{"formula": "hcp Ru(0001) / N-terminated NaCl-structure TiN(111) / hcp Ru(0001) heterostructure, the TiN being 3 atomic planes thick", "case": "listed from the bottom up, matched at 9:7:9 surface cells, strained by up to 1.6%, each crystal's close-packed rows turned from the last one's by 19° then 19°", "xc": "RPBE", "remark": "the same calculation in r2SCAN missed its lab check; an idealized interface", "work of adhesion Wad between the bottom Ru layer and the TiN [J/m^2]": 2.24}